First-principles data

Within r²SCAN, neutral interstitial fluorine (F_i) in Cs2TcF6 in P-3m1 (27-atom cell) is found to have a maximum host-atom displacement of 1.786 Å.

Neutral interstitial titanium (Ti_i) in ordered Hf0.2Ti0.8S2 in P-3m1 (60-atom cell) was studied in r²SCAN+D3(BJ), where its maximum host-atom displacement equals 0.085 Å.

Within r²SCAN, neutral interstitial tin (Sn_i) in BaSn2O3 in Pnna (24-atom cell) is found to have a maximum host-atom displacement of 1.444 Å.

A neutral nitrogen monovacancy (V_N) in SrTaNO2 in I4cm (40-atom cell) was studied in r²SCAN, where its maximum host-atom displacement equals 0.402 Å.

Within r²SCAN, neutral interstitial ruthenium (Ru_i) in RuNiAl12 in Amm2 (28-atom cell) is found to have a maximum host-atom displacement of 0.688 Å.

Within r²SCAN, a neutral interstitial hydrogen atom (H_i) in pyrite PtP2 (24-atom cell) is found to have a maximum host-atom displacement of 0.458 Å.

A neutral H interstitial in InGaN2 in Pc (32-atom cell) was studied in r²SCAN, where its maximum host-atom displacement equals 0.215 Å.

Neutral interstitial nitrogen (N_i) in Ta2Nb2VN5 in P-6m2 (40-atom cell) was studied in r²SCAN, where its maximum host-atom displacement equals 0.576 Å.

Within r²SCAN, a neutral Ag interstitial in BaSi2 in P4332 (48-atom cell) is found to have a maximum host-atom displacement of 1.786 Å.

Within GGA-PBEsol, neutral titanium on the vanadium site (Ti_V) (site 2 of 2) in Ti2V2CrC5 in R3m (40-atom cell) (remark: doubtful: the cells may differ in a second way, such as a distortion that only some of them made, so their differences needn't come from the stated change) is found to have a maximum host-atom displacement of 0.133 Å.

Within r²SCAN, a neutral Sr interstitial in Sr2CaAg2Al7 in C2/m (36-atom cell) is found to have a maximum host-atom displacement of 1.383 Å.

Neutral interstitial oxygen (O_i) in SrMnTeO6 in P312 (27-atom cell) was studied in HSE06, where its maximum host-atom displacement equals 0.224 Å.

A neutral interstitial carbon atom (C_i) in Ba2Rh in P-3m1 (36-atom cell) was studied in r²SCAN, where its maximum host-atom displacement equals 0.893 Å.

Within r²SCAN, a neutral Ag interstitial in AuAg5Te8 in I-4 (28-atom cell) is found to have a maximum host-atom displacement of 0.086 Å.

A neutral interstitial carbon atom (C_i) in Nb3Mo13 in Amm2 (32-atom cell) was studied in r²SCAN, where its maximum host-atom displacement equals 0.334 Å.

A neutral Ni vacancy in 2H-AgNiO2 in P63/mmc (32-atom cell) was studied in r²SCAN (remark: doubtful: the cells may differ in a second way, such as a distortion that only some of them made, so their differences needn't come from the stated change), where its maximum host-atom displacement equals 0.131 Å.

Within r²SCAN, a neutral Zr interstitial in Zr2Ir3PtSi4 in P-4m2 (30-atom cell) is found to have a maximum host-atom displacement of 0.992 Å.

Neutral interstitial selenium (Se_i) in Ca2Al2Se5 in P-3m1 (36-atom cell) was studied in r²SCAN+D3(BJ), where its maximum host-atom displacement equals 1.289 Å.

A neutral interstitial oxygen atom (O_i) in Sr2CaPbTe4 in P2/m (32-atom cell) was studied in r²SCAN, where its maximum host-atom displacement equals 0.492 Å.

Within r²SCAN, neutral interstitial zirconium (Zr_i) in Hf2ZrN in Pnna (32-atom cell) is found to have a maximum host-atom displacement of 0.461 Å.

A neutral S vacancy in AgFeS2 in I-42d (40-atom cell) was studied in r²SCAN, where its maximum host-atom displacement equals 1.108 Å.

Within r²SCAN, a neutral Al vacancy (site 1 of 6) in Ir3RhAl6 in P3m1 (30-atom cell) is found to have a maximum host-atom displacement of 0.088 Å.

Within r²SCAN, neutral interstitial strontium (Sr_i) in ordered CsSrAs0.5Sb0.5 in P4mm (24-atom cell) is found to have a maximum host-atom displacement of 2.412 Å.

A neutral interstitial oxygen atom (O_i) in Ta4NbMo3 in Pmmm (32-atom cell) was studied in r²SCAN, where its maximum host-atom displacement equals 0.344 Å.